Computed values

According to ωB97X-D3(BJ), gaseous AsH2(iPr) (name: isopropylarsine) has a Hirshfeld charge on As of 0.08 e, a stockholder (Hirshfeld) charge on each H atom attached solely to the central As of -0.03 e and an isopropyl Hirshfeld charge of -0.03 e.
According to DFT (r2SCAN), interstitial F in loosely packed, low-density amorphous InGaZnO4 (4.75 g/cm³) (fluoride-type F with two In nearest neighbors (2.17, 2.25 Å), defect in the -1 state) (remark: a learned potential made the glass) has an ω_max of the defect (harmonic, host fixed) of 333 1/cm and a Bader effective charge of that F of -0.80 e.
At the r2SCAN+rVV10 level, ZB AlN containing 41.7% yttrium (cation basis) (zero external stress, random alloy modelled by one Al28Y20N48 SQS) shows a crystal volume per cation-sublattice site of 26.22 Å³.
According to HSE06 on r2SCAN+rVV10 geometries, wurtzite GaN with La on 8.33% of the cation sites ((0001) film at +2% biaxial strain, one quasi-random Ga44La4N48 cell, uniform polarization reversal through the layered hexagonal structure) has a calculated VBM–CBM gap (at the transition state) of 2.68 eV.
According to a collision-limit estimate on PBE0-D3(BJ) with Lindemann falloff, the gas-phase reaction cyclo[CH2CH2CH2CH2CH2CH2CHCH] → cyclo[CH2CH2CH2CHCH2CH2CHCH] + H (remark: not checked against measurements) has a decadic logarithm of the maximum rate coefficient in s⁻¹ at 300 °C in 100 Pa of N2 of -16.6.
At the RPBE//r2SCAN+rVV10 level, the etch step *NbBr3 + *Br → NbBr4(g) (the Nb is an adatom, and takes Br from the terrace) on Nb(110) with 0.8×10¹⁴ Br/cm² on its terrace (lateral cell area of 1.23 nm²) (remark: not checked against measurements; the open-shell product is less sure; the saddle may be that of another motion) shows an overall energy barrier, desorption included (largest energy rise from any state to any later state) of 4.10 eV.
According to r2SCAN ΔSCF, amorphous indium gallium zinc oxide with an atomic ratio of In:Ga:Zn = 2:1:1 (undefected) (remark: such values missed their lab check; a learned potential made the glass) has a change in the mean binding-energy difference O 1s less In 3d (relative to crystalline In2O3, highest of 7 quenched samples) of 0.09 eV, a 1-standard-deviation spread of the change in the mean oxygen 1s minus indium 3d binding energy difference over 7 quenched samples of 0.04 eV, a change in the mean binding-energy difference O 1s less Zn 2p (relative to crystalline ZnO, mean over 7 quenched samples) of -0.45 eV, a change in the mean binding-energy difference O 1s less Zn 2p (relative to crystalline ZnO, lowest of 7 quenched samples) of -0.56 eV, a change in the mean binding-energy difference O 1s less Zn 2p (relative to crystalline ZnO, highest of 7 quenched samples) of -0.26 eV and a 1-standard-deviation spread of the change in the mean oxygen 1s minus zinc 2p binding energy difference over 7 quenched samples of 0.09 eV.
At the rev-vdW-DF2//r2SCAN+rVV10 level, MeOH adsorbed on bare hexagonal La2O3(0001) (coverage 0.83 per nm², reacted: split into CH3O (on La) and H (on La and O), 1 O-H bond opened) (remark: other products may be lower) shows an E_ads for reactive adsorption from the gas phase (negative if exothermic) of -0.75 eV.
At the optB88-vdW//rev-vdW-DF2 level, TaBr* dissociation to Ta* and Br* on the Al-terminated Al3Ta(110) surface (remark: this method puts whole depositions too far uphill) shows a ΔEr (each adsorbed species calculated separately) of 0.71 eV.
According to optB88-vdW//r2SCAN+rVV10, butylphosphonic acid adsorbed on amorphous MoO3 with 4.1 OH per nm² (a model of molybdenum's native oxide) (1.46 nm² cell) (remark: not checked against measurements; one patch of a glass that a learned potential made) has a non-dissociative adsorption energy (negative if bound) of -1.88 eV.
At the optB88-vdW//rev-vdW-DF2 level, the elementary step MoCl4* → MoCl3* + Cl* on B-covered Mo(110) with 23.2 preadsorbed B atoms per nm² (simulation cell of 1.12 nm² in the surface plane) (remark: the same calculation in rev-vdW-DF2 missed its lab check on clean surfaces' barriers; an adsorbed state may be short-lived; the barrier may be too low, as DFT didn't follow the whole path) shows an intrinsic activation energy of the surface step, from the adsorbed reactant of 0.77 eV.
According to DFT (r2SCAN), Mg and W co-doped wurtzite GaN (6.25% and 2.08% of cation sites, respectively) (single-domain, fully relaxed Ga44Mg3WN48 supercell, one special quasi-random structure) (remark: not checked against measurements) has an e33 piezoelectric coefficient of 0.79 C m⁻², an e31 piezoelectric coefficient of -0.41 C m⁻², an e15 piezoelectric coefficient of -0.26 C m⁻² and a thin-film piezoelectric stress constant e31,f (clamped) of -0.62 C m⁻².
At the HSE06 on r2SCAN geometries level, an H atom (neighbours Zn at 1.79 Å (which has 4 O), Ga at 1.95 Å (5 O); nearest O at 2.37 and 2.49 Å) at interstitial H (charge 0; as H on metal; nearest metals Zn at 1.8 Å, Ga at 1.9 Å, Ga at 2.8 Å, Ga at 2.8 Å and Zn at 3.1 Å) in amorphous indium gallium zinc oxide with an atomic ratio of In:Ga:Zn = 1:3:2 (remark: a learned potential made the glass; this form is never the stable one in HSE06) shows an isotropic part of the ¹H hyperfine tensor of 845 MHz, a principal value of A(¹H) with the smallest magnitude of 842 MHz, an intermediate-magnitude principal value of the ¹H hyperfine tensor of 843 MHz and a ¹H hyperfine coupling tensor principal component (largest in magnitude) of 850 MHz.
According to DFT (r2SCAN), O on As's site in zinc-blende GaAs [F-43m] (charge +1, atom: Ga with 1 O at 2.02 Å and 3 As at 2.45 to 2.51 Å, 2.0 Å from the defect) has a ground-state Bader charge of Ga of 0.91 e and a Δq_Bader(Ga) relative to the pristine bulk of 0.24 e.
At the rev-vdW-DF2//r2SCAN+rVV10 level, the etch step Cl(g) → Cl (on the site's own Si), with the surface's Si-Si and Si-Si (the named bond) parted (the first reaction of Cl• near the Si-Si back bond of (*Si)2SiCl2; once the site has reacted with 1 Cl2) on Si(111) whose top-layer Si atoms each carry one Cl (lateral cell area of 1.15 nm²) (remark: r2SCAN+rVV10 missed its lab check on barriers; an adsorbed atom starts beneath the surface; another bond may react more easily; includes the strain of a crowded layer; semilocal DFT tends to lower or remove radicals' barriers) shows an activation energy Ea, referenced to the adsorbed state of 0.17 eV.
According to PBEsol + Boltzmann transport with a constant relaxation time, anyuiite (Pb2Au) (r2SCAN-optimized geometry) (remark: the same calculation in r2SCAN missed its lab check on Hall coefficients for a constant mean free path) has a low-field Hall coefficient R0 for H ∥ a at T = 295 K of -1.55 ×10⁻¹⁰ m³/C, a low-field ordinary Hall coefficient RH at 295 K for B ∥ c of 1.53 ×10⁻¹⁰ m³/C and an ordinary Hall coefficient R0 in the weak-field limit at 295 K, averaged over directions (negative for electron-like carriers) of -0.521 ×10⁻¹⁰ m³/C.